When a neutral La vacancy in SrLaCoH6 [F-43m] (36-atom cell) is calculated with DFT-r2SCAN, the density of states within about 0.4 eV of the Fermi level is 0.149 states/eV per atom, the spin polarisation near the Fermi level is 91.19 % and the largest spin moment on one atom is 0.882 μB.